First-principles data

At the GGA-PBEsol level, Bi1 Ru3 Sb1 Ti2 (#160) (2/2 superlattice) (remark: doubtful: the gap is so narrow that the bands may be inverted) shows an electron effective mass of 0.71 m0.
At the r2SCAN+D3(BJ) level, Br1 H1 Se1 Zr1 (#160) shows an electron effective mass of 0.78 m0.
At the OFR2 level, ordered Mg0.25Cd0.25Hg0.5Se (#25) (remark: doubtful: the gap is so narrow that the bands may be inverted) shows an electron effective mass of 0.04 m0.
According to r²SCAN, As2 Fe3 Hf2 (#160) has an electron effective mass of 0.95 m0.
According to HSE06, O1 Pb1 (#31) (remark: doubtful) has an electron effective mass of 0.30 m0.
According to HSE06, Ge1 Hf1 O4 (#141) has an electron effective mass of 0.47 m0.
According to GGA-PBEsol, ordered Ba0.5Sr0.5MgO4 (#5) (2/2 superlattice) has an electron effective mass of 1.90 m0.
At the rev-vdW-DF2 level, LuScH2Br4 (P-3m1) (2 + 2 superlattice) shows an electron effective mass of 4.00 m0.
At the GGA-PBEsol level, ordered Na0.5Li0.5BC (#187) (4/4 superlattice) shows an electron effective mass of 0.34 m0.
According to r²SCAN, Cd1 Hg1 Mg4 S2 Se1 Te3 (#8) (1/1 superlattice) has an electron effective mass of 0.15 m0.
According to HSE06, MgZnSe2 (Cmmm) (1 + 1 superlattice) has an electron effective mass of 0.18 m0.
According to mTASK, ordered Cs0.5Na0.5ZnAs0.5P0.5 (#6) (2/2 superlattice) has an electron effective mass of 0.24 m0.
According to MS0, GaVO4 (I-4) has an electron effective mass of 3.00 m0.
According to mBJ, SnSe2 (I-42d) has an electron effective mass of 0.44 m0. As measured, SnSe2 (P-3m1) has an electron mass of 0.4 m_e (single crystal, effective mass, n-type, uncertainty 0.2).
According to MS0, rhombohedral KNbO3 (#160) has an electron effective mass of 1.02 m0.
According to AM05, Ga2 S1 Se2 (#109) has an electron effective mass of 0.21 m0.
According to r2SCAN+SOC, Gd1 Lu1 O3 (#164) (2/2 superlattice) (remark: doubtful) has an electron effective mass of 3.38 m0.
According to mBJ, Mg2SiGeO6 (Amm2) (2 + 2 superlattice) has an electron effective mass of 0.47 m0.
According to GGA-PBEsol, ordered Sn0.5Ge0.5O2 (#119) has an electron effective mass of 0.23 m0.
According to r²SCAN, Cu1 La1 S1 Sr1 Te2 (#63) has an electron effective mass of 0.55 m0.
According to r²SCAN, Ag1 Al2 Cu1 O4 (#166) (2/2 superlattice) has an electron effective mass of 1.19 m0.
According to HSE06, ordered MgSnSb0.5P0.5As (#1) (1/1 superlattice) has an electron effective mass of 0.11 m0.
According to GGA-PBEsol, Sr2SiGeO6 (Pmma) (2 + 2 superlattice) has an electron effective mass of 0.25 m0.
At the LDA+U level, Ni1 O4 Pt1 (#164) (1/1 superlattice) (remark: doubtful: the gap is so narrow that the bands may be inverted) shows an electron effective mass of 0.88 m0.
According to HLE16, Ag1 As1 Ga3 P1 Se2 (#25) (1/1 superlattice) has an electron effective mass of 0.13 m0.
At the r²SCAN level, Cd5 S1 Se1 Te4 Zn1 (#156) (1/1 superlattice) shows an electron effective mass of 0.11 m0.
According to HSE06, Ca2 O6 Si1 Zr1 (#123) (1/1 superlattice) (remark: doubtful) has an electron effective mass of 0.50 m0.
At the mBJ level, AgCuGa2Se2Te2 (C2) shows an electron effective mass of 0.14 m0.
At the GLLB-SC level, ordered MgS0.25Se0.75 (#121) shows an electron effective mass of 0.26 m0.
According to HSE06, cubic CaSiO3 perovskite (#221) has an electron effective mass of 0.38 m0.
According to LDA, ordered Mo0.5W0.5O3 (#143) (1/1 superlattice) has an electron effective mass of 1.07 m0.
According to r²SCAN, MgAl2Se4 (P-42m) has an electron effective mass of 0.23 m0.